* Sc<sub>4</sub>B<sub>3</sub>Bi (space group Cmme): r2SCAN magnetic moment per atom 0.0 μB per atom
* NbSnSrN<sub>3</sub> (space group Pnma): r2SCAN magnetic moment per atom 0.0 μB per atom
* CuCdAlS3 (space group Cm): r2SCAN magnetic moment per atom 0.0 μB per atom
* Co<sub>2</sub>Mn<sub>3</sub>Ge<sub>5</sub> (space group P6/mmm): r2SCAN magnetic moment per atom 0.2 μB per atom
* CoPd2ZrO6 (space group C2/c): r²SCAN+U magnetic moment per atom 0.0 μB per atom
* MnZrGeN3 (space group P4/nmm): r2SCAN magnetic moment per atom 0.0 μB per atom
* ReRuO<sub>4</sub> (space group P-42<sub>1</sub>m): r2SCAN magnetic moment per atom 0.0 μB per atom
* Ti<sub>3</sub>Al<sub>2</sub>O<sub>5</sub> (space group P-1): r²SCAN+U magnetic moment per atom 0.0 μB per atom
* Sn<sub>8</sub>MgCs<sub>6</sub> (space group Pa-3): r2SCAN magnetic moment per atom 0.0 μB per atom
* CaCu5-type Cu<sub>5</sub>Y: r2SCAN magnetic moment per atom 0.0 μB per atom
* AlMn<sub>3</sub>Ac<sub>4</sub>Si<sub>4</sub>B<sub>12</sub> (space group C222): r2SCAN magnetic moment per atom 0.0 μB per atom
* Cu<sub>3</sub>O<sub>4</sub> (space group Pm-3n): r²SCAN+U (remark: the magnetic order is undecided) magnetic moment per atom 0.0 μB per atom